Calculated properties

DFT (r2SCAN) predicts that Ga10N20PTi40 (space group Amm2) (no spin) has a density ρ of 5.48 g/cm3, a cohesive energy (E_coh) of 5.72 eV atom⁻¹ and a density of states at the Fermi energy of 0.502 per eV per atom.